DFT results

[r2SCAN] HfZr4Cu (space group #123), same cell size and shape as HfZr4Ag: density of states N(E) averaged over approximately E_F ± 0.2 eV = 1.120 states/eV per atom
[WC] V2MoIr (space group #123): density of states N(E) averaged over approximately E_F ± 0.2 eV = 1.112 states/eV per atom, mean Fermi speed = 3.080 10⁵ m/s
[r2SCAN+SOC] ordered In0.75Al0.25 (space group #65): density of states N(E) averaged over approximately E_F ± 0.2 eV = 0.424 states/eV per atom
[r2SCAN+SOC] NbPt2 (space group #71): density of states N(E) averaged over approximately E_F ± 0.2 eV = 0.530 states/eV per atom, mean Fermi speed = 6.107 10⁵ m/s
[r2SCAN] Ga2NP (space group #156) (remark: doubtful: the average over energy may be far from the value at the Fermi level itself, and can even change the other way): density of states N(E) averaged over approximately E_F ± 0.2 eV = 0.065 states/eV per atom
[optPBE-vdW] W6PtAl (space group #200), same cell size and shape as Nb6PtAl: density of states N(E) averaged over approximately E_F ± 0.2 eV = 0.523 states/eV per atom
[optPBE-vdW] LaAuN (space group P4/nmm): density of states N(E) averaged over approximately E_F ± 0.2 eV = 0.300 states/eV per atom, polycrystalline shear modulus in the Voigt-Reuss-Hill approximation = 50.73 GPa, Young's modulus (Voigt–Reuss–Hill average) = 131.4 GPa, C11 = 177.4 GPa, C12 = 80.84 GPa, C13 = 67.75 GPa
[LDA] CaYNi2 (space group P4/mmm): density of states N(E) averaged over approximately E_F ± 0.2 eV = 0.572 states/eV per atom, mean Fermi speed = 4.705 10⁵ m/s
[OFR2] NiLi7 (space group Fm-3m): density of states N(E) averaged over approximately E_F ± 0.2 eV = 0.429 states/eV per atom
[WC] YZr2N3 (space group I4/mmm), +0.5% biaxial strain in the (001) plane: density of states N(E) averaged over approximately E_F ± 0.2 eV = 0.269 states/eV per atom, elastic strain energy = 1.084 meV per atom, average in-plane normal stress (+ tensile, − compressive) = 2.606 GPa
[optB86b-vdW] Hf2MoIn (space group P4/mmm): density of states N(E) averaged over approximately E_F ± 0.2 eV = 0.566 states/eV per atom, mean Fermi speed = 4.215 10⁵ m/s
[PBEsol+SOC] Hf5Ni3 (space group #123): density of states N(E) averaged over approximately E_F ± 0.2 eV = 0.918 states/eV per atom
[PBEsol] RhSn (space group P63/mmc): density of states N(E) averaged over approximately E_F ± 0.2 eV = 0.369 states/eV per atom
[r2SCAN] PtIn2 (space group Fm-3m), +2.4% biaxial strain in the (111) plane, other dimensions held: density of states N(E) averaged over approximately E_F ± 0.2 eV = 0.380 states/eV per atom, mean Fermi speed = 11.45 10⁵ m/s, elastic strain energy = 17.38 meV per atom, average in-plane normal stress (+ tensile, − compressive) = 4.949 GPa
[PBEsol] Sr2CaAl3 (space group #123), same cell size and shape as Sr2CaMg3: density of states N(E) averaged over approximately E_F ± 0.2 eV = 0.638 states/eV per atom, direction-averaged Drude plasma frequency = 4.506 eV, basal-plane Drude plasma energy ħω_p = 4.870 eV, ω_p ∥ c = 3.674 eV, ρ × λ (directional average) = 15.70 10⁻¹⁶ Ω m², basal-plane ρλ = 14.44 10⁻¹⁶ Ω m²
[HSE06] CoB (space group Cmcm): density of states N(E) averaged over approximately E_F ± 0.2 eV = 0.184 states/eV per atom, mean Fermi speed = 4.579 10⁵ m/s
[BEEF-vdW] Nb2MoZn (space group P4/mmm), -2.25% uniaxial strain along [110], other dimensions held: density of states N(E) averaged over approximately E_F ± 0.2 eV = 0.505 states/eV per atom, elastic strain energy = 8.512 meV per atom, uniaxial stress σ (positive in tension) = -6.961 GPa
[PBEsol] IrPtGeSi (space group #26): density of states N(E) averaged over approximately E_F ± 0.2 eV = 0.145 states/eV per atom, polycrystalline shear modulus in the Voigt-Reuss-Hill approximation = 89.98 GPa, Young's modulus (Voigt–Reuss–Hill average) = 233.4 GPa, Poisson's ratio (Hill) = 0.297, polycrystalline longitudinal sound velocity = 4.828 km/s, polycrystalline transverse sound velocity = 2.594 km/s
[r2SCAN] Ti3Au (space group P4/mmm): density of states N(E) averaged over approximately E_F ± 0.2 eV = 0.969 states/eV per atom, mean Fermi speed = 2.107 10⁵ m/s
[HSE06] HfTaMo2C4 (space group #65): density of states N(E) averaged over approximately E_F ± 0.2 eV = 0.325 states/eV per atom
[r2SCAN] TiMoSSe3 (space group #156), +0.8% biaxial strain parallel to (0001): density of states N(E) averaged over approximately E_F ± 0.2 eV = 0.326 states/eV per atom
[HISS+SOC] Au2GaSb (space group R3m): density of states N(E) averaged over approximately E_F ± 0.2 eV = 0.290 states/eV per atom, mean Fermi speed = 11.99 10⁵ m/s
[BLYP] Ti4Cr (space group #87), (001)-plane biaxial strain: +3%, cell clamped out of plane: density of states N(E) averaged over approximately E_F ± 0.2 eV = 1.458 states/eV per atom, elastic strain energy = 21.24 meV per atom, average in-plane normal stress (+ tensile, − compressive) = 6.386 GPa
[HSEsol] Sc2HfPt2 (space group #164): density of states N(E) averaged over approximately E_F ± 0.2 eV = 0.311 states/eV per atom
[r2SCAN] CuP (space group #63) (remark: doubtful): density of states N(E) averaged over approximately E_F ± 0.2 eV = 0.389 states/eV per atom, mean Fermi speed = 6.994 10⁵ m/s
[rSCAN] RuCuAl6 (space group #65): density of states N(E) averaged over approximately E_F ± 0.2 eV = 0.362 states/eV per atom
[LDA] CaTiCu2Ge (space group I-4m2): density of states N(E) averaged over approximately E_F ± 0.2 eV = 0.510 states/eV per atom
[r2SCAN] ZrPt3Si2 (space group P6/mmm), on the lattice of ZrCo3Si2: density of states N(E) averaged over approximately E_F ± 0.2 eV = 0.416 states/eV per atom
[LDA] Ti2Sn (space group #139), same cell size and shape as Hf2Sn: density of states N(E) averaged over approximately E_F ± 0.2 eV = 1.262 states/eV per atom, mean Fermi speed = 1.770 10⁵ m/s
[PBEsol] Au5Ni (space group #123), same cell size and shape as Pt5Ni: density of states N(E) averaged over approximately E_F ± 0.2 eV = 0.425 states/eV per atom
[rMS-RPBEl] distrontium copper trioxide (space group #71): density of states N(E) averaged over approximately E_F ± 0.2 eV = 0.118 states/eV per atom
[r2SCAN+rVV10] TiSn2Se6 (space group C2/m), -1% biaxial strain in the (001) plane: density of states N(E) averaged over approximately E_F ± 0.2 eV = 0.136 states/eV per atom